MgPtTe [F-43m], Se-on-Te substitution, 1 in 8 | revTPSS | density of states within about 0.4 eV of the Fermi energy: 0.186 states/eV per atom
ScRu3Sn2 [P-3m1], (10-10) surface, 11.7 Å film | DFT-PBEsol | γ_surf: 2.17 J/m2
Ca2HfIr3 [P63/mmc] | PET-OMat-S (machine-learned potential) | formation energy per atom: -0.63 eV per atom
Ni2AuGa, (100) film, about 9 Å thick (on the ordered crystal's own axes), with Pd for the outermost Ni | hybrid DFT (HSE06) (remark: doubtful) | vacuum work function: 4.28 eV
Na3PoF [Pm-3m], neutral F-site vacancy, 40-atom cell, from the pure elements | DFT (LDA) (remark: doubtful) | E_form: 6.23 eV
Ga3AlP3Sb [P3m1], Ni substituting for Ga (site 2 of 6), 1 in 18 | r2SCAN+rVV10 | substitutional energy: 0.13 eV
LaTaO4 [Cmc21], Te substituting for Ta, 1 in 4 | DFT (r2SCAN) (remark: doubtful: two programs disagree under PBEsol) | substitutional energy: 8.34 eV
BaPt4In6(001) surface [I-42m], 5.0 Å film | optB88-vdW (remark: doubtful: it includes the strain energy of another functional's geometry) | γ_surf: 1.05 J/m2
La2SiBr2 [C2/m] | r2SCAN+D3(BJ) | theoretical VBM–CBM gap: 0.53 eV
TiRh3, film with its surfaces parallel to the (111) planes, about 13 Å thick, with Ir for the outermost Rh | DFT (r2SCAN) | vacuum work function: 5.01 eV
K2PdF4 [C2/m], (110) surface, 5.0 Å film | MS1 (remark: doubtful: it includes the strain energy of another functional's geometry) | γ_surf: 0.32 J/m2
LaIrGeN, film with its surfaces parallel to the (100) planes, about 10 Å thick (on the ordered crystal's own axes), with Co for the outermost Ir | DFT (r2SCAN) | vacuum work function: 2.93 eV